At the DFT (r2SCAN) level, AsBa₆H₆Mg₆P₅ (P31m) shows a conduction-band effective mass of 0.42 m_0.

According to DFT (PBEsol), cadmium-site aluminum (Al(Cd)) in As₄Cd₂Ge (Pnma) (1-in-8 replacement) has a theoretical width of the largest electronic gap close to E_F of 0.247 eV and a theoretical HOMO-LUMO energy gap ΔE_HL of 0.000 eV.

At the r²SCAN+D3(BJ)-ATM level, a (100) slab of AlIn₂Sc₅ (I4/mmm) (film thickness 6.7 Å) shows a surface energy of 1.31 J m⁻².

At the hybrid DFT (HSE06) level, a (100) slab of Mo₄TaTi₂W₂ (C2/m) (film thickness 6.4 Å) shows a work function φ of 4.24 eV.

According to vdW-DF-cx, a nanosheet of GaS₂ (P1̄) (3L) has a valence band maximum below the vacuum level of 4.85 eV.

According to rev-vdW-DF2, SSe₄TeW₃ (Cm) has an E_form of -0.52 eV per atom.

At the DFT (r2SCAN) level, Sc4C2SbTe (P-6m2) shows a DOS near E_F (about ±0.4 eV) of 0.306 states/eV per atom.

At the rMS-RPBEl level, a (110) slab of Ni₄Pt (I4/m) (film thickness 8.0 Å) (remark: doubtful: it includes the strain energy of another functional's geometry) shows a surface energy of 2.36 J m⁻².